compound  system  functional  remark  core-level Mo 3d5/2 binding energy (from the Fermi level, calibrated to one measured line) [eV]  core-level Mo 3d5/2 binding-energy shift (relative to the substrate's own line) [eV]
Mo(110), with half a layer of O in threefold hollows (2×1)  surface Mo atom (bonded to 2 O and 10 Mo, and to Cl of the adsorbate; 1.1 Å below the adsorbate-free surface's top heavy atom) beside reacted Si(nPr)Cl3 (split into C3H7Cl2Si (on O) and Cl (on Mo)), coverage 0.89 per nm²  RPBE ΔSCF on r2SCAN+rVV10 geometries  its lab check passed, but had no case like this; other products may be lower  228.26  0.36